DFT results

Calculations on CsAuZnTeSe [C2/m] with r2SCAN+D4 yield a hole mass (harmonic mean over directions) of 0.675 m_e and an energy of mixing from CsAuZnSe2 and CsAuZnTe2 in the Cmme structure of 7.588 meV/atom.
Calculations on Ca3Nb2O8 [C2/m] with vdW-DF-C09 (remark: doubtful: it relaxed to a cell whose proportions differ from the given one's by over 8%) yield a hole mass (harmonic mean over directions) of 2.005 m_e.
With LDA, we obtain for Sn2SiS3Se3 [P3m1] (remark: doubtful: the gap is so narrow that the bands may be inverted) a hole mass (harmonic mean over directions) of 0.532 m_e.
With LMBJ, we obtain for SrCa2O3 [Immm] a hole mass (harmonic mean over directions) of 1.624 m_e.
Calculations on In2H2I3Br [Fmm2] with MS1 yield a hole mass (harmonic mean over directions) of 0.455 m_e.
With LDA, we obtain for Al4AsSb3 [P3m1] a hole mass (harmonic mean over directions) of 0.231 m_e, a shear modulus (Hill average) of 33.06 GPa, a Young's modulus (Hill average) of 83.65 GPa, an elastic constant C11 of 107.4 GPa and an elastic constant C12 of 39.11 GPa.
Calculations on Li3AsSe3S [Cm] with BEEF-vdW yield a hole mass (harmonic mean over directions) of 1.205 m_e.
Calculations on ZnCd3Te4 [P3m1] with r2SCAN yield a hole mass (harmonic mean over directions) of 0.253 m_e.
Calculations on BeCd4SSe4 [Imm2] with PBEsol yield a hole mass (harmonic mean over directions) of 0.210 m_e, a shear modulus (Hill average) of 18.76 GPa, a Young's modulus (Hill average) of 50.80 GPa, a Poisson's ratio (Hill average) of 0.354 and a longitudinal speed of sound in a polycrystal of 3.925 km/s.
Calculations on Sc2Se3 [P21/m] with HLE17 yield a hole mass (harmonic mean over directions) of 0.570 m_e.
Calculations on Mg2Zr3O8 [C2/m] with r2SCAN (remark: doubtful) yield a hole mass (harmonic mean over directions) of 1.834 m_e.
With LDA, we obtain for CsK2Nb3O9 [P3m1] a hole mass (harmonic mean over directions) of 1.737 m_e.
With PBEsol, we obtain for ZnB2SiO6 [R-3] (remark: doubtful) a hole mass (harmonic mean over directions) of 1.621 m_e.
With PBEsol, we obtain for K2CdZnF6 [Fm-3m] (remark: doubtful) a hole mass (harmonic mean over directions) of 1.023 m_e.
With rMS-RPBEl, we obtain for AgCd2InSe2S2 [Fmm2] a hole mass (harmonic mean over directions) of 0.328 m_e.
Calculations on Y4N2S2Se [C2/m] with r2SCAN yield a hole mass (harmonic mean over directions) of 0.629 m_e.
Calculations on CuCdAlSe3 [Cm] with PBEsol (remark: doubtful: the gap is so narrow that the bands may be inverted) yield a hole mass (harmonic mean over directions) of 0.137 m_e.
With PBEsol, we obtain for KRbNa2ZrS3Se [Cm] (remark: doubtful) a hole mass (harmonic mean over directions) of 3.618 m_e.
Calculations on InMgF3 [Pm-3m] with LDA yield a hole mass (harmonic mean over directions) of 1.312 m_e.
With MS2, we obtain for PbAg2Se2 [I4/mmm] (remark: doubtful: the gap is so narrow that the bands may be inverted) a hole mass (harmonic mean over directions) of 0.235 m_e.
Calculations on CaSc2HfO6 [R-3] with TM (remark: doubtful) yield a hole mass (harmonic mean over directions) of 1.154 m_e.
Calculations on Rb3Ag3Sb2 [R-3m] with PBEsol yield a hole mass (harmonic mean over directions) of 0.648 m_e, a shear modulus (Hill average) of 9.02 GPa, a Young's modulus (Hill average) of 23.52 GPa, an elastic constant C11 of 33.55 GPa and an elastic constant C12 of 11.96 GPa.
Calculations on Hg3ZnS3Se [P3m1] with mTASK yield a hole mass (harmonic mean over directions) of 0.232 m_e.
Calculations on CaZn3S2Se2 [R3m] with r2SCAN+rVV10 yield a hole mass (harmonic mean over directions) of 0.656 m_e.
Calculations on BeAg2SiSe4 [I-4] with r2SCAN (remark: doubtful) yield a hole mass (harmonic mean over directions) of 0.475 m_e.
Calculations on Th4N4BrCl3 [I4mm] with LAK yield a hole mass (harmonic mean over directions) of 1.170 m_e.
With LDA, we obtain for CdAlSbSe [R3m] a hole mass (harmonic mean over directions) of 0.153 m_e.
With MS-PBEl, we obtain for CsNaLa2O4 [P-6m2] (remark: doubtful) a hole mass (harmonic mean over directions) of 2.285 m_e.
With GAM, we obtain for Li2TlSbO4 [I-42m] (remark: doubtful) a hole mass (harmonic mean over directions) of 1.956 m_e.
Calculations on Cu2CaCl4 [P-42m] with LDA (remark: doubtful) yield a hole mass (harmonic mean over directions) of 2.364 m_e.
With LDA, we obtain for Sr4SbTe2Cl [I4/mmm] a hole mass (harmonic mean over directions) of 0.431 m_e.
Calculations on Mg2PbGeAs4 [I-4] with r2SCAN yield a hole mass (harmonic mean over directions) of 0.240 m_e.